According to rev-vdW-DF2, SnReS2Se2 in P-3m1 has a net magnetic moment μ of 0.15 Bohr magnetons per atom.

According to DFT-r2SCAN, tetragonal CrSn2O6 in P42/mnm (uniaxial strain ε = -1.6% along [110]) has a net magnetic moment μ of 0.22 Bohr magnetons per atom.

At the DFT-PBEsol level, Cu2CoTiSe4 in I-42m shows a net magnetic moment μ of 0.37 Bohr magnetons per atom.

According to DD-RSH-CAM, Gd2CN2O2 in P-3m1 (+0.75% biaxial strain in the (0001) plane) has a net magnetic moment μ of 2.00 Bohr magnetons per atom.